Calculated properties

r²SCAN run on Si dangling bond (backed by two Si and one O) with B in place of the Si near the interface of Al2O3 on Si(001), d = 0.6 Å into Si, interface 2: lower Si(001)/Al2O3 (remark: one site in one model; one charge is only metastable; a lower electronic state wasn't relaxed; the same calculation in HSE06 missed its lab check) finished: thermodynamic charge-state transition energy (-1/-2) from the top of the silicon valence band = 1.53 eV
HISS run on SiO2/Si(001) (model 2), Si dangling bond (backed by three Si, a model of the Pb1 centre) near the interface, at a depth of 1.1 Å in the Si from interface 2 (remark: one site in one model; the same calculation in HSE06 failed its lab check) finished: thermodynamic charge-state transition energy (+1/0) from the top of the silicon valence band = 0.15 eV
HISS run on an N vacancy near the interface of Si4O5N2 on Si(001), 1.0 Å into the amorphous Si4O5N2 from interface 2, at a site bonded to 3 Si (remark: one site in one model; the defect moves or rebonds away from this site; the same calculation in HSE06 missed its lab check) finished: thermodynamic charge-state transition energy (+1/0) from the top of the silicon valence band = 0.60 eV
TASK run on H interstitial near the interfaces of a Hf0.5Zr0.5O2/SiO2/Si(001) gate stack, 0.3 Å into the amorphous SiO2 from interface 4, the lower (001) face of Si against SiO2, bonded to 1 O at charge +1, bonded to 1 Si at charge -1 (remark: one site in one model; its depth differs with its charge; the same calculation in HSE06 missed its lab check) finished: thermodynamic charge-state transition energy (+1/-1) from the top of the silicon valence band = 0.17 eV
HISS run on near-interfacial nitrogen vacancy in the Si2N2O/Si(001) system, distance to interface 2 = 4.6 Å, in a-Si2N2O, Si coordination number 3 (remark: one site in one model; a metastable level in HSE06; the same calculation in HSE06 missed its lab check) finished: thermodynamic charge-state transition energy (0/-1) from the top of the silicon valence band = 1.15 eV
HSE run on N(Si)2 dangling-bond defect near the Si(001)/Si3N4 interface, 4.1 Å into the a-Si3N4 from interface 2 (remark: one site in one model; one charge is only metastable; the glass itself may hold the carrier; this method missed its lab check) finished: thermodynamic charge-state transition energy (+1/0) from the top of the silicon valence band = -0.65 eV, thermodynamic charge-state transition energy (0/-1) from the top of the silicon valence band = -0.28 eV
HISS run on O vacancy near the interface of HfO2 on SiO2 on Si(110), 1.6 Å into the amorphous SiO2 from interface 2, the first interface of SiO2 with HfO2, at a site bonded to 2 Si (remark: one site in one model; one charge is only metastable; not converged with the cell's size; the same calculation in HSE06 missed its lab check) finished: thermodynamic charge-state transition energy (+2/0) from the top of the silicon valence band = -0.80 eV, thermodynamic charge-state transition energy (+1/0) from the top of the silicon valence band = -2.22 eV
HISS run on interstitial H near the interface of ZrO2/SiO2 on Si(001), 6.5 Å into the Si from interface 1, the upper (001) face of Si against SiO2, bonded to 2 Si at charge +1, bonded to 1 Si at charge -1 (remark: one site in one model; its depth differs with its charge; the same calculation in HSE06 missed its lab check) finished: thermodynamic charge-state transition energy (+1/-1) from the top of the silicon valence band = 1.07 eV
HSE run on H-decorated O vacancy close to the interface of HfO2 on Si(001), 0.3 Å into the amorphous HfO2 from interface 1, the upper (001) face of Si against HfO2 (remark: one site in one model; a metastable level; the passivant doesn't stay bonded at the defect; the defect moves or rebonds away from this site; its depth differs with its charge; this method missed its lab check) finished: thermodynamic charge-state transition energy (+2/+1) from the top of the silicon valence band = 0.37 eV
HSE run on V_Ge near the interface of a pseudomorphic Si0.75Ge0.25 epilayer on Si(001), d = 2.1 Å from interface 1 into Si0.75Ge0.25, NN: 4 Si (remark: one site in one model; one charge is only metastable; a nearby site is lower; a lower state of another sort isn't counted; this method missed its lab check) finished: thermodynamic charge-state transition energy (+1/0) from the top of the silicon valence band = 0.11 eV, E_CBM(Si) − ε(+1/0) = 1.02 eV